Computed values

Ni4ReSc (No. 216) by MACE-MPA-0 (machine-learned potential) → atomic volume 13 Å3/atom